β-Si3N4(0001) with 6.0 OH and 6.0 NH per nm², carrying the product of O-H* + RuCpEt(CO)2 → O-Ru(C5H5)(CO)2* + C2H6, reaction Ru(C5H5)(CO)2* + H2 → RuH(C5H5)(CO)2* + H* (with that H on an atom that held the fragment), surface cell area 1.50 nm² by HSE06-D3(BJ)//r²SCAN+rVV10 (remark: not checked against measurements; a product has no bond to the surface, and might desorb; other bonds change too; the slab has a lower form) → reaction energy to the adsorbed products relative to the separated reactants (annealed surface) -0.84 eV
amorphous InGaZnO4 with 6.9 OH per nm², reaction MoOCl4 → MoOCl3* + Cl*, 1.16 nm² cell by rev-vdW-DF2//r²SCAN+rVV10 (remark: not checked against measurements; one patch of a glass that a learned potential made; other bonds change too; the slab has a lower form) → final-state energy with products adsorbed, relative to reactants at infinite separation -2.02 eV
Ru(0001) (clean surface), reaction Ir(acac)3 → C15H20IrO6* + H* (by C-H scission; Ir(acac)3 = tris(acetylacetonato)iridium), surface cell area 1.57 nm² by RPBE//r²SCAN+rVV10 (remark: not checked against measurements) → reaction energy to the adsorbed products relative to the separated reactants (annealed surface) 0.99 eV
OH-terminated amorphous HfO2 (6.7 OH nm⁻²), reaction HfCl4 → HfCl3* + Cl* at a full inhibitor layer of 1,2,4-triazole (bound by triazole + OH* → C2H2N3* + H2O; 4.2 per nm²), less one molecule per cell,, surface cell area 1.19 nm² by HSE06-D3(BJ)//r²SCAN+rVV10 (remark: not checked against measurements; one patch of a glass that a learned potential made) → final-state energy with products adsorbed, relative to reactants at infinite separation -1.67 eV
bare RuO2(110), reaction HfCl4 → HfCl3* + Cl*, 1.18 nm² cell by optB88-vdW//r²SCAN+rVV10 (remark: not checked against measurements; its electronic state is in doubt; r2SCAN+rVV10's magnetism here may be an artefact) → final-state energy with products adsorbed, relative to reactants at infinite separation -4.16 eV
bare Co(0001), reaction [C4H10O3P]* + Ru(tmm)(CO)3 → [C4H10O3P]Ru(tmm)(CO)2* + CO (Ru(tmm)(CO)3 = tricarbonyl(trimethylenemethane)ruthenium) at a full inhibitor layer of butylphosphonic acid (bound by BuPO3H2 → PC4H10O3* + ½ H2; 5.4 per nm²), less one molecule per cell,, 1.47 nm² cell by r²SCAN+rVV10 (remark: not checked against measurements; a spectator ligand has slipped on or left its metal; other bonds change too) → final-state energy with products adsorbed, relative to reactants at infinite separation 0.88 eV
OH- and H-passivated Si(100)-(2×1) with one of each on every dimer and the OH groups lined up on a single side of the row, reaction O-H* + HfCl4 → O-HfCl3* + HCl at a full inhibitor layer of (dimethylamino)trimethylsilane (bound by SiMe3(NMe2) + H* → SiC3H9* + C2H7N; 3.4 per nm²), less one molecule per cell,, surface cell area 1.18 nm² by HSE06-D3(BJ)//r²SCAN+rVV10 (remark: not checked against measurements) → reaction energy to the fully separated products, referenced to the separated reactants -0.64 eV
hexagonal La2O3(0001) surface with a hydroxyl density of 10.0 OH/nm², reaction [C6H6N]* + HfCl4 → Cl* + [C6H6N]HfCl3 at a full inhibitor layer of aniline (bound by aniline + OH* → C6H6N* + H2O; 3.3 per nm²), less one molecule per cell,, surface cell area 1.20 nm² by HSE06-D3(BJ)//r²SCAN+rVV10 (remark: not checked against measurements; the slab has a lower form; the surface has many forms, and lower ones may exist) → reaction energy to the fully separated products, referenced to the separated reactants -0.34 eV
Pt(111) (clean surface), reaction C4H9S* → C4H9* + S* at a full inhibitor layer of butanethiol (bound by BuSH → C4H9S* + ½ H2; 5.4 per nm²), surface cell area 1.67 nm² by RPBE//r²SCAN+rVV10 (remark: r2SCAN+rVV10 missed its lab check on layers' densities and losses; the products may lie far above their lowest places; the reference surface relaxed to a lower form) → energy of reaction to the adsorbed products 0.39 eV
W(110) (clean surface), reaction C3H9Si* → CH3* + C2H6Si* at a full inhibitor layer of chlorotrimethylsilane (bound by SiMe3Cl → SiC3H9* + Cl*; 2.0 per nm²), surface cell area 1.48 nm² by optB88-vdW//r²SCAN+rVV10 (remark: r2SCAN+rVV10 missed its lab check on layers' densities and losses; the products may lie far above their lowest places) → energy of reaction to the adsorbed products 0.51 eV
Mo(110) (clean surface), reaction InCp → In* + C5H5* (InCp = (cyclopentadienyl)indium) at a full inhibitor layer of butanethiol (bound by BuSH → C4H9S* + ½ H2; 5.9 per nm²), surface cell area 1.54 nm² by optB88-vdW//r²SCAN+rVV10 (remark: not checked against measurements; other bonds change too; the inhibitors move aside, over an unknown barrier) → final-state energy with products adsorbed, relative to reactants at infinite separation 1.73 eV
bare TiN(100), reaction AlH3(NMe3) → AlH2(NMe3)* + H* (AlH3(NMe3) = trihydrido(trimethylamine)aluminium), 1.16 nm² cell by rev-vdW-DF2//r²SCAN+rVV10 (remark: not checked against measurements; its electronic state is in doubt) → final-state energy with products adsorbed, relative to reactants at infinite separation -0.94 eV
Rh(111) (clean surface), reaction [C6H6N]* + HfCl4 → Cl* + [C6H6N]HfCl3 at a full inhibitor layer of aniline (bound by aniline → C6H6N* + ½ H2; 3.0 per nm²), surface cell area 0.99 nm² by rev-vdW-DF2//r²SCAN+rVV10 (remark: not checked against measurements; its electronic state is in doubt; r2SCAN+rVV10's magnetism here may be an artefact) → final-state energy with products adsorbed, relative to reactants at infinite separation -1.29 eV
GaN(0001) with 75% of the surface Ga atoms bearing OH and 25% bearing H2O, reaction O-H* + Hf(NMe2)4 → O-Hf(NMe2)3* + HNMe2 (with further changes of bonds; Hf(NMe2)4 = tetrakis(dimethylamido)hafnium), surface cell area 1.05 nm² by HSE06-D3(BJ)//r²SCAN+rVV10 (remark: not checked against measurements; other bonds change too; the polar slab has an unscreened field; the slab has a lower form) → reaction energy to the fully separated products, referenced to the separated reactants -4.02 eV
OH-terminated amorphous SiO2 (4.1 OH nm⁻²), reaction O-H* + Cu(dmap)2 → O-Cu(dmap)* + Hdmap (Cu(dmap)2 = bis(1-dimethylamino-2-propoxo)copper) at a full inhibitor layer of (dimethylamino)trimethylsilane (bound by SiMe3(NMe2) + H* → SiC3H9* + C2H7N; 2.8 per nm²), less one molecule per cell,, surface cell area 1.45 nm² by optB88-vdW//r²SCAN+rVV10 (remark: not checked against measurements; one patch of a glass that a learned potential made; the slab has a lower form) → reaction energy to the fully separated products, referenced to the separated reactants 0.14 eV
Ge(100)-(2×1), with one H on each dimer atom, reaction Ge-H* + Hf(NMe2)4 → Ge-NMe2* + HfH(NMe2)3 (Hf(NMe2)4 = tetrakis(dimethylamido)hafnium), 1.28 nm² cell by r²SCAN+rVV10 (remark: not checked against measurements) → final-state energy with products adsorbed, relative to reactants at infinite separation 0.10 eV, reaction energy to the fully separated products, referenced to the separated reactants 0.81 eV, desorption energy of the gaseous by-product 0.71 eV